Calculated properties

Compound, Symmetry, Case, Theory, Remark, Enthalpy of formation [eV/atom], experimental value
monoclinic MoZrTiSe6, Cm, -, r2SCAN+rVV10, -, -1.1, -
stannite Ag2ZnGeS4, -, -, r2SCAN, -, -0.5, "Ag2ZnGeS4 (phase not stated): formation enthalpy = -0.5816 eV/atom (298.15 K, from equilibrium with GeS, Ge and ZnS, extrapolated from about 500 K, EMF of galvanic cells)"
tetragonal Pb2BeSSe2, I4mm, -, HSE06, doubtful: it includes the strain energy of another functional's geometry, -0.4, -
rhombohedral Ag2TeCl6, R-3, "R-3 site ordering, fraction of unlike pairs = 33%", rev-vdW-DF2, -, -0.6, -
monoclinic Y3ScGeBiTe2, Pm, -, r2SCAN, -, -1.3, -
cubic LiCu3, Pm-3m, -, WC, -, 0.0, -
rhombohedral GeSn6C, R3m, -, MS-PBEl, doubtful: it includes the strain energy of another functional's geometry, 0.6, -
hexagonal ZrNiGa, P-62m, -, SevenNet-l3i5 (machine-learned potential), -, -0.7, -
rhombohedral MoWB4, R-3m, "R-3m site ordering, fraction of unlike pairs = 0%", PET-OMat-S (machine-learned potential), -, -0.4, -
triclinic Bi9Se4S2, P-1, -, BEEF-vdW, doubtful: it includes the strain energy of another functional's geometry, -0.2, -
Mn2Co3Ga, P-3m1, -, PBEsol, -, -0.2, -
monoclinic Ca2FeN2, C2/m, -, PBEsol, not the ground state, -0.8, -
monoclinic Sn2Ge2As3P, C2, -, MACE-MPA-0 (machine-learned potential), -, 0.1, -
rhombohedral In3Al2As4Sb, R3m, -, SevenNet-l3i5 (machine-learned potential), -, -0.3, -
orthorhombic cadmium silicon arsenide (CdSiAs2), Amm2, -, HSE06, doubtful: it includes the strain energy of another functional's geometry, 0.0, CdSiAs2 (I-42d): formation enthalpy = -74.5 kJ/mol
tetragonal CaAu2Sn7, I4/mmm, -, MS-B86bl, doubtful: it includes the strain energy of another functional's geometry, -0.2, -
trigonal LaAu2CdGa2, P-3m1, -, PET-OMat-S (machine-learned potential), -, -0.6, -
rhombohedral La5As4P, R-3m, -, MS0, doubtful: it includes the strain energy of another functional's geometry, -1.7, -
rhombohedral Fe2AsBr, R3m, -, PBEsol, not the ground state, 0.2, -
Ti4CuNi, P4/mmm, -, HSE06, -, -0.2, -
rhombohedral Sn5Ge2Si3, R3m, -, MACE-MPA-0 (machine-learned potential), -, 0.1, -
orthorhombic TaNb3Pt8, Immm, -, AM05, doubtful: it includes the strain energy of another functional's geometry, -0.7, -
Cs3AsO2S2, Imm2, -, PBEsol, -, -1.3, -
Sc2FeIr2CoAl2, P-4m2, -, PBEsol, -, -0.7, -